DFT results

Q: What does HSE06 give for Si on Ga's site next to a vacancy of Ga in β-Ga2O3 (C2/m) (charge -1, spin 1/2, on the Ga site with 4 O at a mean 1.84 Å and the Ga site with 4 O at a mean 1.84 Å, about Cs symmetry, nucleus: Ga with 4 O at 1.83 to 1.87 Å, 4.14 Å from the atom with the most spin, mean of 2 alike) (remark: this charge is never the stable one; the isotropic part lacks core polarization)?
A: The ⁶⁹Ga principal hyperfine coupling constant (smallest in magnitude) is -4.07 MHz, the intermediate-magnitude principal value of the ⁶⁹Ga hyperfine tensor is -5.99 MHz and the principal value of A(⁶⁹Ga) with the greatest magnitude is -6.55 MHz.

Q: What does HSE06 give for the hydrogen-nitrogen pair (Hᵢ–Nᵢ) in hexagonal gallium mononitride (charge +1, spin 1/2, about C1 symmetry, nucleus: Ga with 4 N at 1.95 to 1.97 Å, 2.91 Å from the atom with the most spin) (remark: the isotropic part lacks core polarization)?
A: The ⁶⁹Ga principal hyperfine coupling constant (smallest in magnitude) is -11.5 MHz, the intermediate-magnitude principal value of the ⁶⁹Ga hyperfine tensor is -13.9 MHz and the principal value of A(⁶⁹Ga) with the greatest magnitude is -14.1 MHz.

Task: estimate the HSE06 result for the tungsten-vacancy pair (W_In–V_Ga) in indium gallium zinc oxide (InGaZnO₄) (P2/m) (Ga and Zn ordered in rows, charge +2, spin 1, on the In site with 6 O at a mean 2.19 Å, about C1 symmetry, nucleus: Ga with 5 O at 1.86 to 2.17 Å, 4.01 Å from the atom with the most spin) (remark: the isotropic part lacks core polarization).
Answer: ⁶⁹Ga principal hyperfine coupling constant (smallest in magnitude) -45.6 MHz, intermediate-magnitude principal value of the ⁶⁹Ga hyperfine tensor -46.3 MHz and principal value of A(⁶⁹Ga) with the greatest magnitude -47.5 MHz